Simulation summary

1. ZrO2 [P42/nmc], at 10 GPa: HSE06 theoretical band gap 5.72 eV; vs measured: ZrO2 (tetragonal, P42/nmc) at ambient pressure: band gap = 5.8 eV
2. VGeP [I4mm]: N12 bulk modulus 176 GPa